First-principles data

We ran PBE+D3(BJ) on 2H-tungsten diselenide (No. 194) (-1% axial strain in the [1-100] direction) and found that its mean strain normal to the load axis is 0.172 %.
We ran rev-vdW-DF2 on h-boron nitride (No. 194) (-1.5% axial strain in the [1-100] direction) and found that its mean strain normal to the load axis is 0.131 %.